Computed values

HISS predicts that the V_O + 2F defect close to the orthorhombic Hf0.5Zr0.5O2(100)/amorphous Al2O3 interface (at a depth of 0.7 Å in amorphous Al2O3 from interface 1) (remark: one site in one model; not checked against measurements) has a total detachment energy of 2 F to free atoms at unchanged charge state +1 of 8.84 eV, a total detachment energy of 2 F to free atoms at unchanged charge state 0 of 12.68 eV and a binding energy (positive if bound) relative to 2 free F atoms (Fermi level at the CBM of orthorhombic Hf0.5Zr0.5O2) of 12.68 eV.